Calculated properties

* aluminum orthotantalate (AlTaO<sub>4</sub>) (F-43m, #216): DFT (PBEsol) lowest optical phonon at the zone centre (negative if imaginary) 48.89 cm⁻¹
* AlB2-type MgB2 (P6/mmm), +3% uniaxial strain along [11-20]: PET-OMAD-S (machine-learned potential) lowest optical phonon at the zone centre (negative if imaginary) 309.4 cm⁻¹
* chalcopyrite silver selenogallate: HSE06 hybrid DFT lowest optical phonon at the zone centre (negative if imaginary) 30.86 cm⁻¹
* CaAl<sub>2</sub>TiO<sub>6</sub> (R3, #146): DFT (PBEsol) lowest optical phonon at the zone centre (negative if imaginary) 161.9 cm⁻¹, mean electronic relative permittivity 4.397, long-wavelength refractive index (mean over directions) 2.097, birefringence (extraordinary less ordinary index) -0.099
* Ag4SrSb2 (R-3m), on the lattice of Ag4SrAs2: DFT (PBEsol) lowest optical phonon at the zone centre (negative if imaginary) 63.75 cm⁻¹
* CuAl<sub>3</sub>P<sub>2</sub>Se<sub>2</sub> (P-4m2, #115): r2SCAN meta-GGA lowest optical phonon at the zone centre (negative if imaginary) 64.77 cm⁻¹
* ZnRh<sub>2</sub>NiC (P4/mmm, #123): MACE-MPA-0 (machine-learned potential) lowest optical phonon at the zone centre (negative if imaginary) 84.17 cm⁻¹
* chalcopyrite ZnGeAs2 (I-42d), at 2 GPa: DFT (PBEsol) lowest optical phonon at the zone centre (negative if imaginary) 63.11 cm⁻¹
* 15R-ZnS (R3m), -0.8% biaxial strain in the (0001) plane: r2SCAN meta-GGA lowest optical phonon at the zone centre (negative if imaginary) 49.25 cm⁻¹, mean electronic relative permittivity 5.399, long-wavelength refractive index (mean over directions) 2.324, birefringence (extraordinary less ordinary index) 0.031 [measured: unstrained ZnS (cubic): refractive index = 2.368 (wavelength not clearly stated); unstrained ZnS (phase not stated): electronic permittivity = 5.13 (square of refractive index); unstrained ZnS (wurtzite, P63mc): size of the birefringence = 0.02]
* 3R-copper indium oxide, +1.2% shear strain between [0001] and [1-100]: HSE06 hybrid DFT lowest optical phonon at the zone centre (negative if imaginary) 125.6 cm⁻¹
* bismuth selenide chloride (BiSeCl) (P2<sub>1</sub>/m, #11): HSE06+D3(BJ) lowest optical phonon at the zone centre (negative if imaginary) 37.21 cm⁻¹
* HgF2 (Pnma), +2% uniaxial strain along [100]: PET-OMAD-S+D3(BJ) (machine-learned potential) lowest optical phonon at the zone centre (negative if imaginary) 36.97 cm⁻¹
* Li<sub>6</sub>S<sub>2</sub>Se (I4/mmm, #139), -1.5% biaxial strain in the (001) plane: DFT (PBEsol) lowest optical phonon at the zone centre (negative if imaginary) 119.6 cm⁻¹, mean electronic relative permittivity 4.140, long-wavelength refractive index (mean over directions) 2.035, birefringence (extraordinary less ordinary index) 0.006
* NiB<sub>4</sub> (R-3m, #166): r2SCAN meta-GGA lowest optical phonon at the zone centre (negative if imaginary) 285.7 cm⁻¹
* ordered AlP<sub>0.5</sub>Sb<sub>0.5</sub> (R3m, #160): r2SCAN meta-GGA lowest optical phonon at the zone centre (negative if imaginary) 47.39 cm⁻¹
* WSTe (R3m, #160), +1% biaxial strain in the (0001) plane: rVV10 lowest optical phonon at the zone centre (negative if imaginary) 20.12 cm⁻¹
* LaScPt<sub>2</sub> (Amm2, #38): DFT (PBEsol) lowest optical phonon at the zone centre (negative if imaginary) 59.65 cm⁻¹
* MoSi2-type Ti2Pd (I4/mmm): DFT (PBEsol) lowest optical phonon at the zone centre (negative if imaginary) 157.0 cm⁻¹
* Au2CuIn (I4/mmm): PET-OMat-S (machine-learned potential) lowest optical phonon at the zone centre (negative if imaginary) 55.75 cm⁻¹
* ZrAu (P4/nmm): DFT (PBEsol) lowest optical phonon at the zone centre (negative if imaginary) 93.19 cm⁻¹
* Ba4PbO5 (I4): SevenNet-l3i5 (machine-learned potential) lowest optical phonon at the zone centre (negative if imaginary) -85.84 cm⁻¹
* Ta<sub>2</sub>WAl (Fm-3m, #225): PET-OMAD-S (machine-learned potential) lowest optical phonon at the zone centre (negative if imaginary) 98.82 cm⁻¹
* Ba2Ga2O5 (C2/m): DFT (PBEsol) lowest optical phonon at the zone centre (negative if imaginary) 73.19 cm⁻¹, mean electronic relative permittivity 4.240, long-wavelength refractive index (mean over directions) 2.059
* Tl6MoO12 (R-3): PET-OMAD-S (machine-learned potential) lowest optical phonon at the zone centre (negative if imaginary) -98.07 cm⁻¹